Simulation summary

crystal; method; valence band edge slope dE_v/dT at room temperature with fixed lattice parameters [meV/K]; VBM ZPR (fixed lattice) [meV]; VBM renormalization at room temperature without thermal expansion [meV]
chalcopyrite GaAs0.5P0.5; r2SCAN; 0.13; 25; 50